Simulation summary

| crystal | space group | case | theory | remark | bulk modulus B0 [GPa] |
|---|---|---|---|---|---|
| B1 Zr1 | Pnma, No. 62 | - | HSE06 | - | 190 |
| Fe3 Mn1 Sn4 | R3, No. 146 | - | PET-OMat-S (machine-learned potential) | - | 109 |
| Br2 Hg1 Pb2 S2 | C2/m, No. 12 | - | LDA | doubtful: it relaxed to a cell whose proportions differ from the given one's by over 8% | 38 |
| Fe2PtPd3Ir2 | Pmmm | - | PET-OMat-S (machine-learned potential) | - | 179 |
| Cr1 Mg1 O3 | Cmcm, No. 63 | - | SevenNet-0 (machine-learned potential) | - | 95 |
| Sc2TeSe | Cm | - | SevenNet-l3i5 (machine-learned potential) | - | 73 |
| Cu2TiN2 | P-3m1 | - | GAM | - | 137 |
| Cu1 Ga5 Ru4 | P4/mmm, No. 123 | - | PBEsol | - | 201 |
| ordered Sc₀.₅Ga₀.₂₅Al₀.₂₅N | Cm, No. 8 | - | PBEsol | - | 216 |
| Cu3 O8 P2 | P1̄, No. 2 | - | PBEsol | not the ground state | 63 |
| Hf1 In2 Mg1 O6 | R3̄, No. 148 | fixed MgLa₂HfO₆ cell | SevenNet-l3i5 (machine-learned potential) | - | 90 |
| Ag2 Cd1 Se4 Si1 | I4̄2m, No. 121 | - | PET-MAD-S 1.6 (machine-learned potential) | - | 52 |